crystal	symmetry	case	theory	energy relative to the unstrained cell [meV/atom]	uniaxial stress, positive in tension [GPa]
YGdO3	P3m1	under uniaxial strain of +1% in the [1-100] direction	PET-OMat-S+D3(BJ) (machine-learned potential)	0.294	0.656